Simulation summary

| compound | space group | case | functional | remark | result | experiment |
|---|---|---|---|---|---|---|
| VCrP2Se8 | P1 | neutral Se vacancy (site 2 of 4), 36-atom cell, from the pure elements | PET-OMat-S (machine-learned potential) | doubtful: it includes the strain energy of another functional's geometry | formation energy 1.44 eV | - |
| zinc-blende aluminum nitride(110) | - | film thickness 7.7 Å | DFT (PBE) | doubtful: it includes the strain energy of another functional's geometry | surface energy 2.30 J/m² | - |
| Au2 Cu1 Pt3 | - | thin film exposing the (100) face, film thickness ~9 Å, plane indexed on the ordered lattice, Ni replacing the outermost Au atoms | revPBE | - | magnetic moment 0.23 μB per atom | - |
| Fe1 Ni2 Pd1 | I4/mmm | - | EAM (force field) | - | elastic constant C44 82.80 GPa; Poisson's ratio (Hill average) 0.352; longitudinal speed of sound in a polycrystal 4.733 km/s; transverse speed of sound in a polycrystal 2.264 km/s; elastic Debye temperature 329.0 K | - |
| SiGe | Cm | In substituting for Si (site 4 of 5), 1 in 15 | rev-vdW-DF2 | doubtful | substitution energy 0.88 eV | - |
| rock-salt sodium bromide | - | neutral Na vacancy (V_Na), 32-site supercell, μ_Na at the Na-rich limit | PBE+D3 | doubtful: it includes the strain energy of another functional's geometry | formation energy 4.64 eV | - |
| dhcp aluminum(10-11) | P63/mmc | film thickness 7.8 Å | EAM (force field) | - | surface energy 0.99 J/m² | Al (Fm-3m): mean surface energy = 1.08 J/m² (solid at melting point) |
| YScN2 | P4/mmm | (110) surface, 9.5 Å film | HSE06 hybrid DFT | - | ionization energy 3.72 eV | - |
| Li2PtOsO6 | R-3 | Ta substituting for Os, 1 in 4 | DFT (PBE) | - | lattice constant a 5.150 Å; lattice constant c 13.41 Å; mean distance from the doped site to its 6 nearest neighbours 1.978 Å; change in volume per atom 0.983 % | - |
| Cd2HgSSe2 | Imm2 | (100) surface, 8.5 Å film | r2SCAN meta-GGA | - | ionization energy 5.89 eV | - |
| monoclinic sodium hydroxide(010) | - | film thickness 6.7 Å | DFT (PBE) | - | electron affinity 1.38 eV | - |
| Pb1 S1 Se1 Sn1 | P3m1 | - | r2SCAN meta-GGA | doubtful: the average over energy may be far from the value at the Fermi level itself, and can even change the other way | density of states within about 0.4 eV of the Fermi level 0.044 states/eV per atom | - |